Simulation summary

[r2SCAN] Hf3MoC4 in R-3m, interstitial Br: ΔM_tot of the cell on adding one Br atom = 0.00 μB